Simulation summary

intermetallic TiFe4In (#216), neutral iron on the titanium site, 24-atom cell, from the pure elements; GGA-PBEsol (remark: doubtful); ΔE_f: 2.0 eV
Ti2CGe (#166), neutral germanium on the titanium site, 28-atom cell; r²SCAN; mean density of states in a window of roughly ±0.4 eV centred on E_F: 0.443 states/eV per atom
YAg7Al5 (C2), Ge substituting for Al (next to 6 Ag and 4 Al), 1 in 10; GGA-PBEsol; ΔE_sub: 0.5 eV
intermetallic MgGa (#187), (11-20) slab, 4.7 Å film; GGA-PBEsol; mean density of states in a window of roughly ±0.2 eV centred on E_F: 0.394 states/eV per atom
tantalum sulfide TaS2 (#166), tantalum-site scandium, 1 in 8; PET-OMat-S (machine-learned potential) (remark: doubtful: it includes the strain energy of another functional's geometry); ΔE_sub: -1.6 eV
Cs5CuO2Te (#123), copper-site mercury, 1 in 4; r²SCAN+D3(BJ)-ATM; total spin moment m_s of the cell: 0.987 μB; maximum spin magnetic moment on a single atom: 0.009 μB
intermetallic TiMn3Ir2Al2 (#115), titanium-site tantalum, 1 in 4; GGA-PBEsol (remark: doubtful); mean density of states in a window of roughly ±0.4 eV centred on E_F: 0.552 states/eV per atom; spin polarisation of the electronic states near the Fermi level: 71.68 %; total spin moment m_s of the cell: 5.157 μB; maximum spin magnetic moment on a single atom: 2.728 μB
calcium ruthenium nickel silicide CaRuNiSi2 (#119); BLYP (remark: doubtful: it includes the strain energy of another functional's geometry); E_f: -0.6 eV atom⁻¹
Zr4Se7S (R3m); GFN1-xTB (tight binding); cell volume per atom: 26 Å³ per atom
calcium palladium platinum germanide CaPdPtGe2 (#119), (100) slab, 6.4 Å film; optB88-vdW; electron work function: 4.1 eV
AcAt3, thin (0001)-oriented layer, about 12 Å thick, with Br for the outermost At; HSE; calculated E_g: 3.0 eV
yttrium vanadium nitride YVN2 (#194); GGA-PBEsol; G_H: 152.0 GPa; Young's modulus E in the Hill approximation: 374.9 GPa; elastic modulus C11: 403.3 GPa; elastic modulus C12: 134.2 GPa; elastic modulus C13: 126.6 GPa; elastic modulus C33: 543.3 GPa
strontium tantalum oxide SrTa4O11 (#182), oxygen-site carbon (site 3 of 3), 1 in 22; GGA-PBEsol; ΔE_sub: 8.8 eV
magnesium manganese gallium nitride Mg2MnGaN4 (#31), neutral missing nitrogen atom (site 2 of 3), 32-atom cell; r²SCAN+rVV10; total spin moment m_s of the cell: 9 μB; maximum spin magnetic moment on a single atom: 2.331 μB
intermetallic Fe2CoNi (#160), (11-20) slab, 3.7 Å film; GGA-PBEsol; mean density of states in a window of roughly ±0.2 eV centred on E_F: 1.281 states/eV per atom; spin polarisation of the electronic states near the Fermi level: -70.97 %; maximum spin magnetic moment on a single atom: 2.877 μB
intermetallic Pd7WAl16 (#69), close pair; PET-OMat-S (machine-learned potential); defect–defect interaction energy (negative if attractive): -0.328 eV